First-principles data

Q: What does DFT (r2SCAN) give for Sr3GaO in Pm-3m?
A: The formation energy is -1.38 eV per atom.

Task: estimate the DFT (r2SCAN) result for AgCa2 in I4/mmm, #139.
Answer: formation energy -0.19 eV per atom